First-principles data

Q: What does GGA-PBEsol give for AlIn$_{3}$P$_{2}$As$_{2}$ (space group Pm)?
A: The lattice constant a is 5.855 Å, the lattice constant b is 4.146 Å and the lattice constant c is 8.327 Å.

Task: estimate the r²SCAN result for an arsenic dopant on a sulfur site in CdMgSSe (space group Pmm2) (substituted fraction x = 1/8).
Answer: net spin moment of the cell 1 μB and largest spin moment on one atom 0.347 μB

Q: What does GGA-PBE give for a neutral chromium vacancy defect in spinel ZnCr$_{2}$Se$_{4}$ (28-site supercell)?
A: The net spin moment of the cell is 18.05 μB and the largest spin moment on one atom is 2.945 μB.

Task: estimate the GGA-PBEsol result for In$_{3}$PAsSb(010) (space group Imm2) (film 4.4 angstroms in thickness).
Answer: electron affinity 3.85 eV

Q: What does PBE+D3(BJ) give for a nitrogen dopant on an oxygen site (next to 2 Ge and 1 Si) in GeSiO$_{4}$ (space group Cmmm) (substituted fraction x = 1/16) (remark: doubtful: it includes the strain energy of another functional's geometry)?
A: The substitution energy is 4.30 eV.

Q: What does PBEsol+D3(BJ) give for a nitrogen dopant on an oxygen site (site 3 of 3) in Sb$_{2}$O$_{5}$ (space group Cmcm) (substituted fraction x = 1/30)?
A: The net spin moment of the cell is 1 μB and the largest spin moment on one atom is 0.514 μB.

Task: estimate the AM05 result for AgAl$_{6}$ (space group C2/m).
Answer: density of states within about 0.4 eV of the Fermi level 0.390 states/eV per atom

Q: What does GGA-PBEsol give for Ba3SrSn4O12 (space group P-42m)?
A: The mean electron effective mass is 0.26 m_e.

Task: estimate the PW91 result for LiSr$_{3}$IrO$_{6}$ (space group R$\bar{3}$c).
Answer: net magnetic moment 0.18 μB/atom

Task: estimate the GGA-PBEsol result for zinc-blende CdSe(110) (space group F$\bar{4}$3m) (film 6.5 angstroms in thickness).
Answer: surface energy 0.37 J/m2

Q: What does GGA-PBE give for neutral carbon in an interstitial position in Pt$_{4}$GeSi$_{3}$ (space group Pm) (32-site supercell)?
A: The density of states within about 0.4 eV of the Fermi level is 0.246 states/eV per atom.

Task: estimate the MACE-MPA-0+D3(BJ) (machine-learned potential) result for a nanosheet of Ga$_{2}$TeSe (space group P3m1) (3L).
Answer: cleavage energy 0.33 J/m2